Computed values

Cu$_3$Be$_2$B$_6$O$_{14}$ in P$\bar{4}$3m by HSE06, on the structure from r²SCAN+U, of the electrons alone, at long wavelengths → refractive index 1.882, birefringence 0.000
Gd$_3$ScO$_6$ in P2$_1$/c by HSE06, on the structure from r²SCAN, of the electrons alone, at long wavelengths → refractive index 2.033, birefringence 0.062